Simulation summary

Zr6ON2 in Pnnm was studied in linear response in PBEsol, where its EPC constant λ equals 0.56.